Calculated properties

Compound, Symmetry, Case, Theory, ⟨dNN⟩ [Å], Distance between the top and bottom atomic planes of the slab [Å], Shortest interatomic distance [Å]
Mg2Cr2O7, C2/m, "(110) facet, 9.9 Å thick", r2SCAN, 1.732, 9.322, 1.622
Ta2Ni2GeSi, Pmc21, "(110) facet, 9.8 Å thick", r2SCAN, 2.385, 9.040, 2.146
CuZnAs, P63mc, "(11-20) facet, 8.2 Å thick", r2SCAN, 2.344, 6.460, 2.290
AgCuS, Pnma, "(100) facet, 4.0 Å thick", r2SCAN, 2.361, 2.849, 2.255